First-principles data

SrIn₂P₂ (space group P6₃/mmc) | r²SCAN+rVV10 | theoretical energy band gap 0.8 eV